Simulation summary

DD-PBE0 on HSE06 geometries run on GaN (gallium nitride), F_N–Ca_Ga complex, charge 0, spin 1/2, about C1 symmetry, nucleus: Ga with 3 N at 1.96 Å, with the most spin (remark: this charge is never the stable one; the isotropic part lacks core polarization) finished: isotropic hyperfine parameter a(⁶⁹Ga) = 2061 MHz, ⁶⁹Ga anisotropic hyperfine parameter b (A∥ = a + 2b) = 96.0 MHz
r2SCAN run on Mo-doped MgZnO₂ (Pmc2₁), 6.25% Mo_Zn, 1.3×10²¹ cm⁻³, ordered alloy, periodic array of neutral dopants, at the undoped r2SCAN lattice, site symmetry 1, no spin-orbit coupling (remark: the same calculation in HSE06 missed its lab check; another form is close in energy, and other methods may prefer it; dopant states pin the Fermi level, so the carrier count is an estimate) finished: Fermi level relative to the valence band maximum = 2.960 eV, energy upshift ΔE of the fundamental absorption edge = 0.299 eV
r2SCAN run on amorphous phase of In-Ga-Zn-O with 1:3:6 cation stoichiometry, Zn atom (bonded to 4 O; 3.70 Å from the defect) at an O vacancy (charge +2; the missing O was bonded to 2 Ga and 2 Zn; nearest metals Zn at 2.1 Å, Ga at 2.5 Å, Zn at 2.5 Å, Ga at 3.3 Å and Ga at 3.3 Å) (remark: such values missed their lab check; a learned potential made the glass; includes a lasting rearrangement of the glass) finished: ⁶⁷Zn NMR quadrupolar coupling parameter C_Q = 14.2 MHz, quadrupole asymmetry parameter η = 0.84
r2SCAN run on O vacancy with added N near the interface of HfO2/SiO2 on Si0.75Ge0.25(001) strained to Si, 0.1 Å deep in amorphous SiO₂, taking interface 1, its contact with the top (001) face of Si₀.₇₅Ge₀.₂₅, as the origin (remark: one site in one model; the same calculation in HSE06 missed its lab check) finished: Et − Ev (0/-1), Si₀.₇₅Ge₀.₂₅ = 0.10 eV
LAK on r2SCAN geometries run on amorphous Ga₂O₃, O atom (neighbours Ga at 1.85 Å (which has 4 O), Ga at 1.91 Å (5 O), Ga at 1.96 Å (5 O); 2.31 Å from the defect) at an O vacancy (charge +2; the missing O was bonded to 4 Ga; nearest metals Ga at 2.1 Å, Ga at 2.2 Å, Ga at 2.3 Å, Ga at 2.5 Å and Ga at 3.4 Å) (remark: such values missed their lab check; a learned potential made the glass) finished: nuclear quadrupole coupling constant C_Q of ¹⁷O = 6.04 MHz, quadrupole asymmetry parameter η = 0.76
r2SCAN+rVV10 run on Ge(100)-(2×1):H with one H per dimer atom, etch step (*Ge)GeH3 + *Ge-H → *Ge + *Ge + GeH4(g) (GeH4 leaving, with a neighbour's H; once the site has reacted with 2 H2), computational cell spanning 1.28 nm² in the surface plane finished: ZPE correction to the activation barrier = -0.06 eV
ωB97X-D3(BJ) run on the reactant complex of the gas-phase oxygen transfer Rh(hfac)(CO) + N2O → RhO(hfac)(CO) + N2, singlet; hfac: hexafluoroacetylacetonate finished: entropy change from the isolated reactants at 298 K and 1 bar = -153.7 J/(mol K), length of the extra rhodium-nitrogen bond connecting the two reaction partners = 2.01 Å, bond order (Mayer) of the additional Rh···N bonding interaction between the reactants = 0.28, total Hirshfeld charge of the reactant 1 fragment = -0.10 e
r2SCAN+rVV10//rev-vdW-DF2 run on the reaction HCl* → Cl* + H* on Si-terminated PtSi(011) (axes b < a < c) precovered with 7.6 Pt per nm², 1.58 nm² cell (remark: the same calculation in rev-vdW-DF2 missed its lab check on clean surfaces' barriers; the surface itself rearranges; the layer rearranges into a lower form than its reference; the layer has a lower arrangement that the search missed; the saddle has no imaginary mode on a rigid slab) finished: reverse reaction barrier with respect to separately adsorbed products = 1.73 eV
r2SCAN run on Si₂=N• dangling bond with added F near the polar-face Si₃N₄/GaN interface, amorphous Si₃N₄ on GaN(0001) (Ga face), interface no. 1, 5.4 Å from the interface into the Si₃N₄ (remark: one site in one model; the site was built around H, so may be tight; a lower structure may be missing; a nearby site is lower; a lower state of another sort isn't counted; not checked against measurements) finished: binding energy Eb referenced to an isolated F atom, positive for a bound state, with the defect charge unchanged at 0 = 1.87 eV
rev-vdW-DF2 run on decomposition of adsorbed Al(CH₃)₂Cl to adsorbed Al(CH₃)Cl and CH₃ over Al/Ir-terminated IrAl(110) with 15.6 preadsorbed iridium atoms per square nanometer, 1.02 nm² of surface per periodic cell (remark: this method missed its lab check on clean surfaces' barriers; further bonds break past the saddle) finished: ETS − E(gas-phase reactant) = -2.27 eV
HSE06 on r2SCAN geometries run on amorphous oxide of Ga and Zn in the atomic ratio 2:1, O atom (bonded to 1 Ga and 2 Zn at 1.83 to 1.98 Å), undefected host, quenched structure no. 6 (remark: such values missed their lab check; a learned potential made the glass) finished: nuclear quadrupole coupling constant C_Q of ¹⁷O = 5.48 MHz
RPBE//r2SCAN+rVV10 run on F-terminated m-HfO₂(1̄11) (18.3 F nm⁻²), ligand transfer F* + In(CH3)3 → CH3* + InF(CH3)2, which hands CH3 to a top Hf atom (originally bonded to 5 F and 3 O), simulation cell with a 1.31 nm² cross-section parallel to the surface (remark: r2SCAN+rVV10 missed its lab check on barriers; a barrierless path may exist; a lower path may exist; the starting site has a lower form; the surface is metastable, as it has a lower form) finished: intrinsic barrier from the adsorbed state = 0.77 eV, transition-state energy relative to the separated reactants = 1.07 eV, reverse activation energy from the adsorbed products = 1.60 eV
r2SCAN run on tetragonal germanium dioxide, N_O, charge -1, C2v symmetry, local vibrational mode: the only one finished: KE(defect N)/KE(mode) = 0.84, kinetic energy fraction of the mode localized on an O atom near the defect = 0.08, fraction of the mode's kinetic energy on a Ge atom 1.82 Å from the defect's N atom = 0.02, inclination to the c axis of the motion of the nitrogen atom in the defect = 90 °
HSE06 ΔSCF on r2SCAN+rVV10 geometries run on hydroxylated wz-ZnO(0001) (5.6 μ-OH nm⁻²), surface Zn atom (bonded to 3 O, and to Cl of the adsorbate; 1.3 Å below the adsorbate-free surface's top heavy atom) beside reacted Si2Cl6 (split into Cl5Si2 (on O) and Cl (on Zn)), adsorbate coverage of 0.92 per nm² (remark: its lab check passed, but had no case like this; the slab has an unscreened polarization field; the slab's own field lowers the top's lines by roughly 0.2 eV against the substrate's; its calibration, in a metal, may not carry over; other products may be lower) finished: Zn 2p3/2 core ionization energy (relative to the vacuum level of the surface with no adsorbate, calibrated using one experimental peak) = 1024.45 eV
r2SCAN run on H at an interstitial site in amorphous In-Ti oxide (In:Ti = 5:1 at. ratio), charge state q = +1, hydroxyl with r(O–Ti) = 1.99 Å, r(O–In) = 2.18, 2.31 Å and r(H···O) = 1.62 Å to the next O (remark: a learned potential made the glass; this method's wavenumbers just missed their lab check) finished: calculated harmonic O-H stretch frequency = 3061 cm^-1, O–H bond distance = 0.995 Å, QTAIM charge of H = 0.63 e
DD-PBE0 on HSE06 geometries run on wurtzite AlN (space group P63mc), Fe on Al's site, charge -1, spin 2, about Cs symmetry, nucleus: Fe with 4 N at 2.02 to 2.08 Å, part of the defect and with the most spin (remark: transition-metal guests' couplings missed their lab check; the orbital term is left out, and may be large) finished: ⁵⁷Fe Fermi contact coupling = -14.2 MHz, axial component T of the ⁵⁷Fe hyperfine tensor (A∥ = a_iso + 2T) = 5.73 MHz
r2SCAN+rVV10//rev-vdW-DF2 run on AlCl₃* → AlCl₂* + Cl* on Ir(111) precovered with 4.8 AlCl/nm², 1.03 nm² of surface per periodic cell (remark: this method puts whole depositions too far uphill; an adsorbed state may be short-lived) finished: surface reaction energy ΔE, each adsorbate in its own cell = 0.06 eV
ωB97M-V/SMD//B3LYP-D4 with no outer waters run on [La(C₂HO₄)(H₂O)₇]²⁺(aq), capped square antiprismatic, singlet, ligand bound by 2 carboxyl O, protonated at carboxyl O; ligand, in any protonation state: oxalate finished: IAO partial charge of La = 1.72 e, Knizia IAO charge on the oxalate ligand = -0.68 e, ⟨q_IAO⟩ of the H₂O ligands = 0.14 e, most positive IAO partial charge among the hydrogen atoms = 0.438 e
r2SCAN + T-matrix and Boltzmann transport run on monoclinic ZrO2 (space group P21/c), interstitial Ni, charge +2, no free-carrier scattering, 1e20 defects/cm³, averaged over directions (remark: this method missed its lab check on dopants that give free carriers; the defect's scattering is probably a little low; the host's anharmonic force constants fit less well than usual) finished: lattice thermal conductivity κL at 300 K for a boundary mean free path of 20 nm = 4.65 W/mK, lattice thermal conductivity κL at 300 K for a boundary mean free path of 100 nm = 6.69 W/mK, lattice thermal conductivity κL at 300 K for a boundary mean free path of 1000 nm = 8.70 W/mK
HSE06 on r2SCAN geometries run on one extra Ir atom in porous carbon-doped silicon oxide (SiCOH) with two methyl groups for each three Si, net charge -1, Fermi energy at midgap, cell average over ground-state sites (remark: not checked against measurements; the glass is a bond-switching model) finished: solution energy relative to a free Ir atom = -1.24 eV
r2SCAN+rVV10 on rescaled rev-vdW-DF2 geometries run on NiSi(010) slab with one Ag atom substituted at the Ni site 3.3 Å below its Ni/Si-terminated surface, indexed with b < a < c (remark: the same calculation in rev-vdW-DF2 missed its lab check on pure metals) finished: substitution energy of Ag for Ni relative to solid Ag and ferromagnetic bulk Ni = 2.45 eV, segregation energy relative to the equivalent site 5.0 Å below the surface (negative if this site is favored) = -0.05 eV
BEEF-vdW on rev-vdW-DF2 geometries run on adsorbate-free MgO(100), ordered monolayer of the alcohol C4H10O (R-OH → RO* + H*, R = butyl, H* on a surface anion), 3.25 molecules per square nanometre, with 2 in the computational cell (remark: not checked against measurements; protons moved, so the layer isn't quite the equation's product) finished: grafting energy per molecule from the vapour onto the ungrafted surface (favourable when negative) = -0.75 eV
r2SCAN run on 4H-silicon carbide, Sc_Si–S_C complex, 4H polytype, charge +1, on the C site with 4 Si at 1.89 Å and the Si site with 4 C at 1.88 to 1.89 Å, atom: S with 3 Si at 2.17 Å and 1 Sc at 2.46 Å, part of the defect finished: S Bader charge q (ground state) = -1.52 e
HSE06 on r2SCAN geometries run on amorphous oxide of In and Zn in the atomic ratio 1:2, H atom (neighbours Zn at 1.69 Å (which has 4 O), Zn at 1.71 Å (3 O), Zn at 2.15 Å (4 O); nearest O at 2.67 and 2.73 Å) at an O vacancy holding one H (charge +1; as H on metal; the missing O was bonded to 1 In and 3 Zn; nearest metals Zn at 1.7 Å, Zn at 2.0 Å, Zn at 2.3 Å, In at 2.8 Å and In at 3.1 Å) (remark: such values missed their lab check, which had only other elements; a learned potential made the glass; includes a lasting rearrangement of the glass; the sign means little, as η is near 1) finished: ²H quadrupolar coupling constant (C_Q) = -0.045 MHz, quadrupole asymmetry parameter η = 0.92
LAK on r2SCAN geometries run on amorphous oxide of Ga and Zn in the atomic ratio 1:5, O atom (neighbours Ga at 1.84 Å (which has 4 O), Zn at 1.91 Å (3 O), Zn at 1.99 Å (4 O); 3.03 Å from the defect) at an O vacancy (charge +2; the missing O was bonded to 1 Ga and 3 Zn; nearest metals Zn at 2.3 Å, Zn at 2.4 Å, Zn at 2.5 Å, Ga at 3.1 Å and Zn at 3.4 Å) (remark: such values missed their lab check; a learned potential made the glass; includes a lasting rearrangement of the glass) finished: nuclear quadrupole coupling constant C_Q of ¹⁷O = -2.94 MHz, quadrupole asymmetry parameter η = 0.82
r2SCAN-D4/SMD//B3LYP-D4 run on wet-etch step in which aqueous F⁻ breaks the In-O bond of the In₂O₃ cluster model InCl₂(H₂O)-OIn(OH)₂(H₂O), pathway with the entering group first bound to the metal, at 1 M etchant with 3 more explicit waters (remark: this method missed its lab check; includes the metal's uptake of water; the metal may hold too few waters; forms with a further bridge, which can be much lower, were left out) finished: ΔGRC relative to isolated reactants (T = 25 °C) = -60.9 kJ mol⁻¹, G(TS1) − G(separated reactants) for In–F formation at 25 °C = -27.0 kJ mol⁻¹, ΔG(separated reactants → intermediate) at 25 °C, with the bond still intact and a new ligand other than water on the metal = -68.9 kJ mol⁻¹, ΔG(isolated reactants → transition state 2) for cleavage of the In–O bond at 25 °C = -28.2 kJ mol⁻¹, Gibbs free energy of the product complex relative to the separated reactants at 25 °C = -38.5 kJ mol⁻¹
HSE06 on r2SCAN geometries run on amorphous In-Zn oxide (In:Zn = 1:1), Zn atom (bonded to 4 O at 1.88 to 2.10 Å), defect-free, quenched sample 7 (remark: such values missed their lab check; a learned potential made the glass) finished: ⁶⁷Zn NMR quadrupolar coupling parameter C_Q = -22.9 MHz
r2SCAN run on B-Nb2O5 (space group C2/c), Sc on Nb's site finished: Δr(Sc) from the lattice site, q = 0 = 0.13 Å
r2SCAN with HSE06 band edges run on ordered Hf₀.₅Zr₀.₅O₂ (space group P2₁, monoclinic), Li_Zr, chemically ordered alloy, growth conditions giving the lowest formation energy, Δμ(Li) = -2.77 eV, Δμ(Zr) = -9.04 eV with respect to elemental Li and Zr (remark: not checked against measurements) finished: formation energy with the Fermi level at midgap = 0.33 eV
r2SCAN run on amorphous oxide of Ga and Zn in the atomic ratio 1:2, Zn atom (with a share of the trapped electrons; neighbours O at 1.93, 1.95 and 2.47 Å; nearest metal Zn at 2.51 Å; 1.41 Å from the defect) at an O vacancy (charge 0; the missing O was bonded to 1 Ga and 3 Zn; nearest metals Zn at 1.4 Å, Zn at 1.8 Å, Zn at 1.8 Å, Ga at 3.2 Å and Zn at 3.2 Å) (remark: not checked against measurements; a learned potential made the glass; includes a lasting rearrangement of the glass; with the core hole its sign may differ) finished: initial-state ΔBE(Zn 1s) vs. the Zn mean in the defect-free film = 0.63 eV, initial-state ΔBE(Zn 1s) vs. the same atom without the defect = 1.15 eV
transition-state theory with Eckart tunneling on PBE0-D3(BJ)//ωB97X-D3(BJ) run on gas-phase ligand exchange PtH(CH3)2Cp + BH3 → PtH2(CH3)Cp + BH2CH3 (remark: not checked against measurements; a lower saddle may exist) finished: log10 k_HPL at 100 °C (k in cm³/molecule/s) = -21.5, log10 k_HPL at 200 °C (k in cm³/molecule/s) = -19.8, log10 k_HPL at 300 °C (k in cm³/molecule/s) = -18.7, log10 k_HPL at 400 °C (k in cm³/molecule/s) = -17.9
a mean-field microkinetic model on r2SCAN+rVV10//rev-vdW-DF2 (worse than guessing on published processes) run on thermal ALD of Rh on the Rh(211) surface from alternating pulses of [RhCl(PF₃)₂]2 and H₂, doses: 10 Pa for 2 s then 100 Pa for 10 s, with 5 s purges (remark: this model missed its lab check; every site acts as a step edge in the model; the slab's lower magnetic state isn't used; self-limited growth, with solid Rh2P favoured) finished: net Rh loading per cycle at T = 300 °C = 1.9 atoms/nm²